DFT results

* the gas-phase dissociative ionization e⁻ + MoO2(NH2) → MoO2 + NH2⁺ + 2 e⁻: B2GP-PLYP-D3(BJ)//ωB97X-D3(BJ) (remark: not checked against measurements) thermodynamic threshold energy at 0 K 15.31 eV
* gas-phase dissociative ionization e⁻ + 4-CF3C6H4NH2 → C7H5F3N⁺ (SMILES [NH]c1ccc(C(F)(F)F)cc1) + H + 2 e⁻, parent molecule: 4-(trifluoromethyl)aniline: ωB97M-V//ωB97X-D3(BJ) thermodynamic threshold energy at 0 K 12.40 eV
* gas-phase electron–WO2Br collision process yielding the WO2⁺ fragment ion, a neutral Br atom and 2 free electrons: ωB97M-V//ωB97X-D3(BJ) (remark: not checked against measurements) thermodynamic threshold energy at 0 K 12.95 eV
* H⁻ formation from gaseous SiHCl2 by electron-induced ion-pair dissociation, leaving SiCl2⁺: ωB97M-V//ωB97X-D3(BJ) (remark: not checked against measurements) thermodynamic threshold energy at 0 K 10.71 eV
* the gas-phase dissociative ionization e⁻ + GeH2(PH3) → GeH(PH3)⁺ + H + 2 e⁻: r2SCAN-D4//ωB97X-D3(BJ) (remark: not checked against measurements) thermodynamic threshold energy at 0 K 9.81 eV
* the gas-phase dissociative ionization e⁻ + Si(NMe2)3(OMe) → Si(NMe2)3 + OCH3⁺ (rearranged) + 2 e⁻: B2GP-PLYP-D3(BJ)//ωB97X-D3(BJ) (remark: not checked against measurements) thermodynamic threshold energy at 0 K 12.35 eV
* formation of the Ru(PF3)2⁺/PF3⁻ ion pair in electron collisions with free Ru(PF3)3 molecules: ωB97M-V//ωB97X-D3(BJ) (remark: not checked against measurements; a ground state's spin is unsure) thermodynamic threshold energy at 0 K 9.03 eV
* gas-phase dissociative ionization e⁻ + Ru(acac)(CO)2 → Ru(CO)2 + acac⁺ (rearranged) + 2 e⁻, acac: acetylacetonato: r2SCAN-D4//ωB97X-D3(BJ) (remark: not checked against measurements) thermodynamic threshold energy at 0 K 12.86 eV
* O-loss channel forming NbOF⁻ in DEA to gaseous NbO2F: r2SCAN-D4//ωB97X-D3(BJ) (remark: not checked against measurements; a ground state's spin is unsure) thermodynamic threshold energy at 0 K 5.47 eV
* gas-phase dissociative ionization e⁻ + Ir(CO)(PMe3) → Ir(CO) + PMe3⁺ + 2 e⁻: PBE0-D3(BJ)//ωB97X-D3(BJ) (remark: not checked against measurements) thermodynamic threshold energy at 0 K 10.00 eV
* the gas-phase dissociative ionization e⁻ + CF3CHFCHF2 → CHF2CHF⁺ + CF3 + 2 e⁻, parent molecule: 1,1,1,2,3,3-hexafluoropropane: CCSD(T)//ωB97X-D3(BJ) thermodynamic threshold energy at 0 K 13.34 eV
* e + Co(NH2)2 → NH2 + Co(NH2)+ + 2e (dissociative ionization, gas phase): CCSD(T)//ωB97X-D3(BJ) (remark: not checked against measurements) thermodynamic threshold energy at 0 K 10.96 eV
* dissociation of an isolated WClBr2 molecule into WBr2 and Cl⁻ upon capture of a free electron: B2GP-PLYP-D3(BJ)//ωB97X-D3(BJ) (remark: not checked against measurements) thermodynamic threshold energy at 0 K 0.99 eV
* gas-phase DEA channel BF3(py) + e⁻ → BF3⁻ + py, py: pyridine: B2GP-PLYP-D3(BJ)//ωB97X-D3(BJ) (remark: not checked against measurements) thermodynamic threshold energy at 0 K 1.58 eV
* gas-phase dissociative electron attachment e⁻ + GeMe(OH)3 → GeMe(OH)2 + OH⁻: B2GP-PLYP-D3(BJ)//ωB97X-D3(BJ) (remark: not checked against measurements) thermodynamic threshold energy at 0 K 2.83 eV
* gas-phase dissociative ionization e⁻ + InH2Me → InHMe + H⁺ + 2 e⁻: CCSD(T)//ωB97X-D3(BJ) (remark: not checked against measurements) thermodynamic threshold energy at 0 K 16.64 eV